formula  system  functional  remark  reactive adsorption energy from the gas (negative if exothermic) [eV]
ZnMe2 adsorbed on Si(100)-(2×1), with one H on each dimer atom  coverage 0.85 per nm², reacted: split into ZnCH3 (on Si) and CH3 (on Si), 1 Zn-C bond opened  HSE06-D3//r2SCAN+rVV10  not checked against measurements; other products may be lower  -0.70
acetone adsorbed on amorphous SiO2 with 2.1 OSiMe3 and 2.1 OH per nm²  coverage 0.69 per nm², reacted: C4H9O (with CH3 from the surface, on Si)  RPBE-D3//r2SCAN+rVV10  not checked against measurements; one small patch, and a learned potential made the glass; the surface is metastable, as it has a lower form; other products may be lower  -1.31